Simulation summary

BaSr3O8 (Pmm2) by PBEsol → average distance d<sub>avg</sub> from Ba to the 8 nearest atoms 2.616 Å